Formula, System, Method, Remark, Molecular adsorption energy (negative if bound) [eV]
a-Si3N4 slab terminated by NH2 (4.3 nm⁻²) and NH (4.3 nm⁻²), "MoO2Br2 adsorbed on a full inhibitor layer of acetic acid (bound by AcOH + NH2* → C2H3O2* + NH3; 4.3 per nm²), slab cell with a surface area of 1.16 nm²", HSE06-D3(BJ)//r2SCAN+rVV10, not checked against measurements; one patch of a glass that a learned potential made; the slab has a lower form, -1.14
amorphous TiO2 with 4.1 OH per nm², "H2 adsorbed on a full inhibitor layer of 3-hexyne (bound by hexyne + H* → C6H11*; 2.7 per nm²), 1.46 nm² cell", HSE06-D3(BJ)//r2SCAN+rVV10, r2SCAN+rVV10 missed its lab check on layers' densities and losses; one patch of a glass that a learned potential made, -0.09